Crystal & Symmetry & Functional & Result \\
\hline
Sr$_3$Cu$_4$Sn$_4$ & I$\bar{4}$3m, #217 & DFT-r2SCAN & states at the Fermi level per eV per atom of its element (Sr 4d) 0.35; states at the Fermi level per eV per atom of its element (Cu 3d) 0.15; states at the Fermi level per eV per atom of its element (Sn 5s) 0.061; states at the Fermi level per eV per atom of its element (Sn 5p) 0.60 \\
Mn$_4$Ir$_7$Ge$_6$ & Im$\bar{3}$m, #229 & DFT-r2SCAN & states at the Fermi level per eV per atom of its element (Mn 3d) 0.15; states at the Fermi level per eV per atom of its element (Ir 5d) 0.37; states at the Fermi level per eV per atom of its element (Ge 4s) 0.025; states at the Fermi level per eV per atom of its element (Ge 4p) 0.22 \\
Pd$_{12}$GaBi$_3$ & P4/mmm, #123 & DFT-r2SCAN & states at the Fermi level per eV per atom of its element (Pd 4d) 0.35; states at the Fermi level per eV per atom of its element (Ga 4s) 0.049; states at the Fermi level per eV per atom of its element (Ga 4p) 0.17; states at the Fermi level per eV per atom of its element (Bi 6s) 0.044; states at the Fermi level per eV per atom of its element (Bi 6p) 0.71 \\
Ba2Au2P & C2/m & r2SCAN+rVV10 & states at the Fermi level per eV per atom of its element (Ba 5d) 0.52; states at the Fermi level per eV per atom of its element (Au 5d) 0.059; states at the Fermi level per eV per atom of its element (P 3p) 0.44 \\
Y$_4$P$_2$Se & R$\bar{3}$m, #166 & r2SCAN+rVV10 & states at the Fermi level per eV per atom of its element (Y 4d) 0.59; states at the Fermi level per eV per atom of its element (P 3p) 0.043; states at the Fermi level per eV per atom of its element (Se 4p) 0.060 \\
HfNbRu$_2$ & Pmma, #51 & DFT-r2SCAN & states at the Fermi level per eV per atom of its element (Hf 5d) 0.20; states at the Fermi level per eV per atom of its element (Nb 4d) 1.20; states at the Fermi level per eV per atom of its element (Ru 4d) 0.64 \\
YCu$_2$Al & R$\bar{3}$m, #166 & DFT-r2SCAN & states at the Fermi level per eV per atom of its element (Y 4d) 0.63; states at the Fermi level per eV per atom of its element (Cu 3d) 0.072; states at the Fermi level per eV per atom of its element (Al 3p) 0.37 \\
Sr$_3$In$_2$ & C2/c, #15 & DFT-r2SCAN & states at the Fermi level per eV per atom of its element (Sr 4d) 0.50; states at the Fermi level per eV per atom of its element (In 5s) 0.023; states at the Fermi level per eV per atom of its element (In 5p) 0.80 \\
Sc3TiPt12 & P4/mmm & DFT-r2SCAN & states at the Fermi level per eV per atom of its element (Sc 3d) 0.13; states at the Fermi level per eV per atom of its element (Ti 3d) 0.19; states at the Fermi level per eV per atom of its element (Pt 5d) 0.67 \\
V$_4$SnC$_2$P & P$\bar{6}$m2, #187 & DFT-r2SCAN & states at the Fermi level per eV per atom of its element (V 3d) 0.97; states at the Fermi level per eV per atom of its element (Sn 5s) 0.076; states at the Fermi level per eV per atom of its element (Sn 5p) 0.16; states at the Fermi level per eV per atom of its element (C 2p) 0.067; states at the Fermi level per eV per atom of its element (P 3p) 0.060 \\
Au7Ga3 & P63mc & DFT-r2SCAN & states at the Fermi level per eV per atom of its element (Au 5d) 0.094; states at the Fermi level per eV per atom of its element (Ga 4s) 0.10; states at the Fermi level per eV per atom of its element (Ga 4p) 0.37 \\
ScCo$_2$RhB & P4/mmm, #123 & DFT-r2SCAN & states at the Fermi level per eV per atom of its element (Sc 3d) 0.066; states at the Fermi level per eV per atom of its element (Co 3d) 0.51; states at the Fermi level per eV per atom of its element (Rh 4d) 0.29; states at the Fermi level per eV per atom of its element (B 2p) 0.053 \\
Hf$_2$ZrZn$_9$ & R$\bar{3}$m, #166 & DFT-r2SCAN & states at the Fermi level per eV per atom of its element (Hf 5d) 1.22; states at the Fermi level per eV per atom of its element (Zr 4d) 1.51; states at the Fermi level per eV per atom of its element (Zn 3d) 0.015 \\
HfZrTi$_2$N$_4$ & P2/m, #10 & DFT-r2SCAN & states at the Fermi level per eV per atom of its element (Hf 5d) 0.32; states at the Fermi level per eV per atom of its element (Zr 4d) 0.42; states at the Fermi level per eV per atom of its element (Ti 3d) 0.95; states at the Fermi level per eV per atom of its element (N 2p) 0.11 \\
MnRhIr$_2$ & I4/mmm, #139 & DFT-r2SCAN & states at the Fermi level per eV per atom of its element (Mn 3d) 0.60; states at the Fermi level per eV per atom of its element (Rh 4d) 0.96; states at the Fermi level per eV per atom of its element (Ir 5d) 1.11 \\
ScRhPdAl & F-43m & DFT-r2SCAN & states at the Fermi level per eV per atom of its element (Sc 3d) 0.52; states at the Fermi level per eV per atom of its element (Rh 4d) 0.62; states at the Fermi level per eV per atom of its element (Pd 4d) 0.35; states at the Fermi level per eV per atom of its element (Al 3p) 0.52 \\
LaPd$_2$GaSi & P4/nmm, #129 & DFT-r2SCAN & states at the Fermi level per eV per atom of its element (La 5d) 0.95; states at the Fermi level per eV per atom of its element (La 4f) 0.094; states at the Fermi level per eV per atom of its element (Pd 4d) 0.31; states at the Fermi level per eV per atom of its element (Ga 4s) 0.032; states at the Fermi level per eV per atom of its element (Ga 4p) 0.63; states at the Fermi level per eV per atom of its element (Si 3p) 0.67 \\
NbPd$_2$Pt$_5$ & I4/mmm, #139 & DFT-r2SCAN & states at the Fermi level per eV per atom of its element (Nb 4d) 0.46; states at the Fermi level per eV per atom of its element (Pd 4d) 1.08; states at the Fermi level per eV per atom of its element (Pt 5d) 0.94 \\
Ca$_3$Ni$_2$In$_3$ & C2/m, #12 & DFT-r2SCAN & states at the Fermi level per eV per atom of its element (Ca 3d) 0.25; states at the Fermi level per eV per atom of its element (Ni 3d) 0.46; states at the Fermi level per eV per atom of its element (In 5s) 0.045; states at the Fermi level per eV per atom of its element (In 5p) 0.48 \\
La$_6$As$_2$PSe$_3$ & C2/m, #12 & r2SCAN+rVV10 & states at the Fermi level per eV per atom of its element (La 5d) 0.59; states at the Fermi level per eV per atom of its element (La 4f) 0.10; states at the Fermi level per eV per atom of its element (As 4s) 0.001; states at the Fermi level per eV per atom of its element (As 4p) 0.069; states at the Fermi level per eV per atom of its element (P 3p) 0.054; states at the Fermi level per eV per atom of its element (Se 4p) 0.060 \\
Sc6Ge2SbS3 & C2/m & DFT-r2SCAN & states at the Fermi level per eV per atom of its element (Sc 3d) 0.34; states at the Fermi level per eV per atom of its element (Ge 4s) 0.001; states at the Fermi level per eV per atom of its element (Ge 4p) 0.12; states at the Fermi level per eV per atom of its element (Sb 5s) 0.001; states at the Fermi level per eV per atom of its element (Sb 5p) 0.12; states at the Fermi level per eV per atom of its element (S 3p) 0.041 \\
Sc3Rh4Al & R-3m & DFT-r2SCAN & states at the Fermi level per eV per atom of its element (Sc 3d) 0.17; states at the Fermi level per eV per atom of its element (Rh 4d) 0.092; states at the Fermi level per eV per atom of its element (Al 3p) 0.25 \\
Sr$_4$CuAg$_3$ & Pmm2, #25 & DFT-r2SCAN & states at the Fermi level per eV per atom of its element (Sr 4d) 0.71; states at the Fermi level per eV per atom of its element (Cu 3d) 0.052; states at the Fermi level per eV per atom of its element (Ag 4d) 0.030 \\
CuSnOS & P4/nmm, #129 & r2SCAN+rVV10 & states at the Fermi level per eV per atom of its element (Cu 3d) 0.47; states at the Fermi level per eV per atom of its element (Sn 5s) 0.031; states at the Fermi level per eV per atom of its element (Sn 5p) 0.023; states at the Fermi level per eV per atom of its element (O 2p) 0.026; states at the Fermi level per eV per atom of its element (S 3p) 0.78 \\
Ba$_2$AsSe$_4$ & P2$_1$/m, #11 & r2SCAN+rVV10 & states at the Fermi level per eV per atom of its element (Ba 5d) 0.079; states at the Fermi level per eV per atom of its element (As 4s) 0.32; states at the Fermi level per eV per atom of its element (As 4p) 0.18; states at the Fermi level per eV per atom of its element (Se 4p) 0.43 \\
CuZnSb2 & Amm2 & DFT-r2SCAN & states at the Fermi level per eV per atom of its element (Cu 3d) 0.11; states at the Fermi level per eV per atom of its element (Zn 3d) 0.012; states at the Fermi level per eV per atom of its element (Sb 5s) 0.031; states at the Fermi level per eV per atom of its element (Sb 5p) 0.44 \\
TlCuPaS$_4$ & P2$_1$/m, #11 & DFT-r2SCAN & states at the Fermi level per eV per atom of its element (Tl 6s) 0.001; states at the Fermi level per eV per atom of its element (Tl 6p) 0.007; states at the Fermi level per eV per atom of its element (Cu 3d) 0.094; states at the Fermi level per eV per atom of its element (Pa 6d) 0.027; states at the Fermi level per eV per atom of its element (Pa 5f) 0.26; states at the Fermi level per eV per atom of its element (S 3p) 0.096 \\
Ba3Sr3InGa2 & P-62m & DFT-r2SCAN & states at the Fermi level per eV per atom of its element (Ba 5d) 0.36; states at the Fermi level per eV per atom of its element (Sr 4d) 0.26; states at the Fermi level per eV per atom of its element (In 5s) 0.007; states at the Fermi level per eV per atom of its element (In 5p) 0.55; states at the Fermi level per eV per atom of its element (Ga 4s) 0.009; states at the Fermi level per eV per atom of its element (Ga 4p) 0.87 \\
Bi6O8F & R-3 & DFT-r2SCAN & states at the Fermi level per eV per atom of its element (Bi 6s) 0.024; states at the Fermi level per eV per atom of its element (Bi 6p) 0.43; states at the Fermi level per eV per atom of its element (O 2p) 0.041; states at the Fermi level per eV per atom of its element (F 2p) 0.044 \\
TiV$_6$Mn$_2$ & C2/m, #12 & DFT-r2SCAN & states at the Fermi level per eV per atom of its element (Ti 3d) 0.60; states at the Fermi level per eV per atom of its element (V 3d) 0.92; states at the Fermi level per eV per atom of its element (Mn 3d) 0.42 \\
MgNb3Se6 & P6322 & DFT-r2SCAN & states at the Fermi level per eV per atom of its element (Nb 4d) 0.98; states at the Fermi level per eV per atom of its element (Se 4p) 0.10 \\
YRu$_2$GeSi & I4mm, #107 & DFT-r2SCAN & states at the Fermi level per eV per atom of its element (Y 4d) 0.50; states at the Fermi level per eV per atom of its element (Ru 4d) 0.53; states at the Fermi level per eV per atom of its element (Ge 4s) 0.027; states at the Fermi level per eV per atom of its element (Ge 4p) 0.18; states at the Fermi level per eV per atom of its element (Si 3p) 0.15 \\